zinc-blende ZnS, Vac_Zn-mediated Sn_Zn diffusion, path: the lowest for long-range travel, charge 0 by PBEsol (remark: a rival form or path lies close; not checked against measurements) → migration volume (positive if pressure raises the barrier) 3.7 Å^3, lowest slope of migration energy vs. tensile biaxial strain in the (001) plane among hop orientations -42 meV/%, maximum ∂Em/∂ε_biax over orientations, (001) plane, tensile strain positive 40 meV/%, minimum strain derivative of the migration barrier over orientations, uniaxial stress along [110] (tensile strain positive) -22 meV/%, max. dE_m/dε over orientations (uniaxial stress ∥ [110], tensile ε > 0) 41 meV/%
InGaZnO4 in P2/m, Ir on Ga's site, Ga and Zn ordered in rows, charge 0, spin 1, about Cs symmetry, nucleus: Ga with 5 O at 1.91 to 2.04 Å, 3.12 Å from the atom with the most spin by r2SCAN on HSE06 geometries (remark: the isotropic part lacks core polarization; in a test radical the isotropic part was over 25% off the all-electron value) → gallium-69 contact hyperfine constant -17.8 MHz, ⁶⁹Ga anisotropic hyperfine parameter b (A∥ = a + 2b) 0.39 MHz
β-silicon nitride in P63/m, hexagonal, P_Si-O_i pair, μ_tot(q = -2) = 1 μB, μ_tot(q = -3) = 0 μB, q = -3 in a metastable atomic configuration by HISS (remark: one charge is never the lowest (negative U); such values missed their lab check) → vertical excitation energy from the defect level to the CBM, initial charge state -3 3.33 eV, Eem for hole capture at q = -3 (vertical, if radiative) 3.30 eV
monoclinic ZrO2 in P21/c, Si on Zr's site next to a vacancy of Zr, charge -4, C1 symmetry, local vibrational mode: the 2nd highest of 3, mainly a stretch of O-Si by HSE06 at r2SCAN's lattice (remark: its lab check passed, but had no case like this) → ω_harm 1029 cm^-1
α-quartz SiO2(10-10) with 7.6 vicinal silanols per nm², after replacing 2.3 OH per nm² by F, surface unit cell of 1.31 nm² by RPBE//r2SCAN+rVV10 → shift of the vacuum level from the unmodified surface, relative to the potential deep in the slab -0.05 eV
surface step Si2H6* + Cl* → SiH3SiH2* + HCl* on the Si/Ti-terminated (131) surface of C54 TiSi2, indexed with a < b < c by harmonic transition-state theory on rev-vdW-DF2 (remark: this method missed its lab check on barriers; only an estimate, as no saddle converged; a reactant or product has no intact minimum) → log10 k_fwd (s⁻¹ per site, unit coverages) at 200 °C -9.6, log10 k_fwd (s⁻¹ per site, unit coverages) at 300 °C -5.6, log10 k_fwd (s⁻¹ per site, unit coverages) at 400 °C -2.7
h-BN in P63/mmc, B on N's site next to a vacancy of N, at the measured lattice, charge +1, atom: B with 2 N at 1.37 to 1.38 Å, 1.6 Å from the defect by r2SCAN (remark: leaves out electrons in basins with no nucleus) → ground-state q_Bader(B) 2.01 e, change in B Bader charge relative to the perfect crystal -0.21 e
product complex of the gas-phase ligand exchange Mo(CH2CHCH2)Cp(CO)2 + SiH2I2 → MoCpI(CO)2 + SiH2ICH2CHCH2, calculated as a singlet by ωB97M-V//ωB97X-D3(BJ) (remark: not checked against measurements) → enthalpy relative to the separated reactants at 298 K -26.4 kJ mol⁻¹
HfZrO4 in Pc, W on Hf's site next to Y on Zr's site, polar orthorhombic phase, Hf and Zr in alternate (001) planes, charge -1, spin 1, about C1 symmetry, nucleus: Hf with 7 O at 2.03 to 2.26 Å, 3.48 Å from the atom with the most spin by PBEsol on HSE06 geometries → Voronoi spin population of the atom 0.005 electrons
nitrogen vacancy (V_N) in the vicinity of the HfO2/GaN(0001) interface, 6.2 Å into the GaN from interface 2 (N-face (000-1) GaN against HfO2), site bonded to 4 Ga by HISS (remark: one site in one model; the same calculation in HSE06 missed its lab check) → effective U for charge state +2 -0.15 eV, effective U for charge state +1 2.68 eV, effective U for charge state 0 -0.01 eV
Cl at the (114)[1-10] Σ9 STGB of bcc W, interstitial impurity, 2.35 impurity atoms per nm² by PBEsol with spin–orbit coupling + Landauer transport (remark: the same calculation in r2SCAN missed its lab check on pure metals' clean boundaries; may not be converged) → additional specific resistance due to the solute 0.36 fΩ m², RA 1.95 fΩ m², electron reflection coefficient R (mean) 61.2 %, Landauer conductance per unit cross-sectional area 0.3133 ×10¹⁵ S/m²
amorphous In-Zn mixed oxide with a molar In-to-Zn ratio of 1:1, 36 In atoms, quenched structure 6, no defects by HSE06 on r2SCAN geometries (remark: such values missed their lab check, which had only other elements; a learned potential made the glass) → avg. ¹¹⁵In QCC magnitude (C_Q, all sites) 218 MHz, ¹¹⁵In QCC C_Q (mean magnitude over the 15 atoms with an oxygen coordination number of 5) 254 MHz, ¹¹⁵In QCC C_Q (mean magnitude over the 19 atoms with an oxygen coordination number of 6) 175 MHz
amorphous phase of Ta36Ti54N10, quenched from the melt by LDA on PBEsol geometries (remark: a learned potential made the glass) → DOS at EF 1.1 states/(eV atom)
polar orthorhombic (Pca21) Hf0.5Zr0.5O2 with Sr on 3.12% of the cation sites and compensating vacancies on 1.56% of the O sites, (001) film with εxx = εyy = -1% in the film plane, one Zr16Hf15SrO63 SQS supercell, homogeneous reversal, former spacer layers carrying the polarization afterwards and former polar layers acting as spacers by r2SCAN+rVV10 (remark: not checked against measurements) → switching barrier Eb 63.0 meV per formula unit, energy of the switched state relative to the initial state, with the dopant sites unchanged 24.4 meV per formula unit, half of the polarisation reversal 2P_s along the c-axis 52.3 μC cm⁻²
bare Ti(0001), ordered monolayer of the phosphonic acid C18H39O3P (R-PO(OH)2 → RPO3H* + ½ H2, R = octadecyl), 4.49 molecules per nm², 1 per cell by BEEF-vdW on rev-vdW-DF2 geometries (remark: not checked against measurements; r2SCAN+rVV10's magnetism here may be an artefact) → substrate work function before coating 4.53 eV
gallium(III) nitride, B_Ga-Ga_i pair, most stable configuration of each charge state by HSE06 (remark: not checked against measurements) → E_f(strained) − E_f(unstrained) for q = +1 at EF = E_VBM, hydrostatic ΔV/V0 = -1.5% 264 meV, E_f(strained) − E_f(unstrained) for q = +1 at EF = E_VBM, hydrostatic ΔV/V0 = +1.5% -258 meV, ΔE_form (-2% biaxial strain, (001) plane, q = +1, EF at VBM) 690 meV, ΔE_form (+2% biaxial strain, (001) plane, q = +1, EF at VBM) -536 meV, change in defect formation energy at -1% strain under uniaxial stress along [100] for charge state +1, most favorable orientation, Fermi level at the VBM 92 meV, change in defect formation energy at +1% strain under uniaxial stress along [100] for charge state +1, most favorable orientation, Fermi level at the VBM -111 meV